{"compound": "ordered LiMg0.25Zn0.75As", "space_group": "P-43m", "method": "SCAN", "volume [Å³ per atom]": 18}